Computed values

Na2ThF6 (10-10) (No. 150), 15.6 Å film
functional: PBEsol
surface energy σ: 0.26 J/m^2

Sr2Sn2Bi (110) (No. 65), 13.1 Å film
functional: r2SCAN+SOC
remark: doubtful: it includes the strain energy of another functional's geometry
surface energy σ: 0.53 J/m^2

ZrNbNiP (010) (No. 11), 7.1 Å film
functional: r2SCAN+rVV10
surface energy σ: 2.67 J/m^2

BaYPt2 (110) (No. 123), 5.0 Å film
functional: HSE06
remark: doubtful: it includes the strain energy of another functional's geometry
surface energy σ: 0.64 J/m^2

TiPtGa (11-20) (No. 194), 6.5 Å film
functional: r2SCAN
surface energy σ: 1.98 J/m^2

ZrTi2C3 (I4/mmm), (110) surface, 4.4 Å film
functional: BEEF-vdW
remark: doubtful: it includes the strain energy of another functional's geometry
surface energy σ: 1.67 J/m^2

ordered PbSe0.75Te0.25 (001) (No. 11), 10.1 Å film
functional: BLYP
remark: doubtful: it includes the strain energy of another functional's geometry
surface energy σ: 0.24 J/m^2

MgIrZn (110) (No. 107), 8.9 Å film
functional: PET-OMAD-S (machine-learned potential)
surface energy σ: 1.55 J/m^2